First-principles data

When TiS [P-6m2, No. 187] is calculated with r2SCAN, the DOS near EF (about ±0.2 eV) is 0.162 states/eV per atom, the ⟨vF⟩ is 2.400 10⁵ m/s, the Hill shear modulus is 107.8 GPa, the Young's modulus E in the Hill approximation is 260.5 GPa, the second-order elastic constant C11 is 243.6 GPa and the second-order elastic constant C12 is 85.41 GPa.